Simulation summary

At the LDA+SOC level, the (11-20) surface of HfAuAl [P-6m2] (8.8 Å film) shows a N(E) within ~0.2 eV of E_F of 0.846 states/eV per atom. According to r2SCAN, CsRbAuCl [R3m] has a cell volume per atom of 42.1 Å³ per atom. At the r2SCAN+D3(BJ) level, the (001) surface of Na5InS4 [P21/m] (15.6 Å film) shows a surface energy σ of 0.49 J/m^2. According to r2SCAN, EuCa2Pb4 [#71] has a theoretical energy gap of 0.00 eV.